First-principles data

CrVO5 (P2_1/m)
functional: r2SCAN+U+rVV10
heat of formation: -1.94 eV/atom